DFT results

At the DFT-LDA level, GeSn (space group P21) shows an incompressibility of 51 GPa.

According to PET-OMat-S (machine-learned potential), HfV3Cd2C2 (space group P3m1) has an incompressibility of 119 GPa.

At the rVV10 level, C6H6Al2F2O4 (space group P-1) shows an incompressibility of 25 GPa.

At the GFN1-xTB (tight binding) level, Ge11Pb (space group C222) shows an incompressibility of 66 GPa.

At the MACE-MPA-0 (machine-learned potential) level, MgBe3SeTe3 (space group Amm2) shows an incompressibility of 56 GPa.

According to HSE06 hybrid DFT, Cu9Hg2Ge (space group P4/mmm) has an incompressibility of 115 GPa.

According to DFT (PBEsol), Sc4Se3Si (space group Cmmm) has an incompressibility of 86 GPa.

According to AM05, HI2K (space group R-3m) has an incompressibility of 6 GPa.

At the DFT (PBEsol) level, AgBaTe3Y (space group Cmcm) shows an incompressibility of 40 GPa.

At the MACE-MPA-0 (machine-learned potential) level, IrO6RbSb (space group P312) shows an incompressibility of 37 GPa.

According to rVV10, Co4FeNi (space group P6/mmm) has an incompressibility of 196 GPa.

According to MACE-MPA-0 (machine-learned potential), Ag2BaMgNb2O8 (space group P-3) has an incompressibility of 76 GPa.

At the rVV10 level, CdAsI (space group P21/m) (on the lattice of CdSbI) shows an incompressibility of 7 GPa.

At the r2SCAN meta-GGA level, CoIrMnPb (space group F-43m) (on the lattice of MnIrCoGe) shows an incompressibility of 370 GPa.

According to rev-vdW-DF2, FeGa (space group Pm-3m) has an incompressibility of 187 GPa.

According to SevenNet-l3i5 (machine-learned potential), HfAg (space group P4/nmm) has an incompressibility of 114 GPa.